Computed values

With r2SCAN+rVV10, we obtain for hexagonal Pd$_{2}$Si (10$\bar{1}$0) on monoclinic TiS$_{3}$ (001) (remark: this method failed a lab check: work of separation) a work of separation of 0.88 J/m^2.
With r2SCAN+rVV10 with HSE06 band edges, we obtain for Cmcm CrB(010) on Pnma NdScO3(101) (remark: this method failed a lab check: a barrier's change between two metals on one substrate; 4f levels left out) a Schottky barrier height for electrons of 2.96 eV and a Schottky barrier height for holes of 3.16 eV.
With r2SCAN, we obtain for Zr$_{2}$Si deposited on Si (110), with Pt segregation an interfacial energy γ of 0.10 J/m^2.
Calculations on F-43m CdSe(110) on I-42d CuGaTe2(110) with r2SCAN+rVV10 with dielectric-dependent hybrid r2SCAN band edges yield a valence band discontinuity ΔE$_{v}$ (positive if higher in CdSe) of -1.37 eV.
Calculations on hexagonal Ru (10$\bar{1}$1)/cubic BN (110) with r2SCAN+rVV10 with HSE06 band edges (remark: this method failed a lab check: a barrier's change between two metals on one substrate) yield a Schottky barrier height for electrons of 3.12 eV and a Schottky barrier height for holes of 2.67 eV.
Calculations on cubic PbTe (110) on trigonal Si$_{3}$N$_{4}$ (10$\bar{1}$0) with r2SCAN+rVV10 yield a work of separation of 1.38 J/m^2, a shortest nearest-neighbor distance across the interface of 2.23 Å and an interface dipole (ID) of -0.11 eV.
With r2SCAN+rVV10, we obtain for hexagonal V$_{2}$AlC (0001) on cubic ScAs (100) a work of separation of 3.06 J/m^2, a shortest nearest-neighbor distance across the interface of 2.46 Å and a contact potential difference of 0.61 eV.
Calculations on cubic HfW$_{2}$ (110) on monoclinic Nb$_{2}$O$_{5}$ (100) with r2SCAN+rVV10 (remark: this method failed a lab check: work of separation) yield a work of separation of 3.25 J/m^2.
With r2SCAN+rVV10 with HSE06 band edges, we obtain for bcc Nb (110)/monoclinic Y$_{2}$SiO$_{5}$ (20$\bar{1}$) (remark: this method failed a lab check: a barrier's change between two metals on one substrate) a Schottky barrier height for electrons of 2.02 eV and a Schottky barrier height for holes of 4.54 eV.
Calculations on monoclinic NbTe$_{2}$ (20$\bar{1}$) on cubic ZnS (100) with r2SCAN+rVV10 yield a shortest nearest-neighbor distance across the interface of 2.91 Å and an interface dipole (ID) of -0.32 eV.
With r2SCAN+rVV10, we obtain for P42/nmc HfO2(101) on P3121 BiPO4(10-10) a shortest nearest-neighbor distance across the interface of 2.04 Å.
With r2SCAN+rVV10 with HSE06 band edges, we obtain for P21/c As2Se3(010) on P4/nmm ThOTe(001) a valence band discontinuity ΔE$_{v}$ (positive if higher in As$_{2}$Se$_{3}$) of -0.22 eV and a conduction band discontinuity ΔE$_{c}$ (positive if higher in As$_{2}$Se$_{3}$) of 1.20 eV.
Calculations on tetragonal Zr$_{2}$Ni (110) on cubic Si (100) with r2SCAN+rVV10 (remark: this method failed a lab check: work of separation) yield a work of separation of 4.06 J/m^2.
With r2SCAN+rVV10 with HSE06 band edges, we obtain for kesterite Cu$_{2}$ZnSnS$_{4}$ (100) on top of monoclinic Y$_{2}$MoO$_{6}$ (100) a valence band discontinuity ΔE$_{v}$ (positive if higher in Cu$_{2}$ZnSnS$_{4}$) of 1.66 eV and a conduction band discontinuity ΔE$_{c}$ (positive if higher in Cu$_{2}$ZnSnS$_{4}$) of -0.34 eV.
Calculations on crystalline Nb$_{3}$ZrN$_{4}$ on top of amorphous HfSiO$_{4}$, with 2 interfacial O atoms per nm² with r2SCAN (remark: a learned potential made the glass; this method failed its lab check) yield an effective work function of 4.772 eV.
With r2SCAN+rVV10 with HSE06 band edges, we obtain for orthorhombic TiSi (001)/enargite Cu$_{3}$AsS$_{4}$ (010) (remark: this method failed a lab check: a barrier's change between two metals on one substrate) a Schottky barrier height for electrons of 0.47 eV and a Schottky barrier height for holes of 0.50 eV.